Within r2SCAN+rVV10 with HSE06 band edges, a Se_S center in tetragonal ordered CdSe0.5S0.5 (P-4m2, No. 115) (in the growth that favours it most) is found to have an E_form (EF at midgap) of 0.03 eV.
Within r2SCAN with HSE06 band edges, C on O's site in LiNbO2 (P63/mmc) (in the growth that favours it most) is found to have an E_form (EF at midgap) of 1.75 eV.